Simulation summary

| compound | case | theory | remark | shortest C-N distance from the solute [Å] | Bader charge of the C solute [e] |
|---|---|---|---|---|---|
| C at the coincidence interface of Ru(0001) with TiN(001) | most stable site, one solute atom per 1.01 nm², matched at 16:11 surface cells, rotated by 4.3°, TiN strained by 3.1% and -0.2% | r2SCAN meta-GGA | an idealized interface, with no sites tried inside the TiN | 1.36 | -0.13 |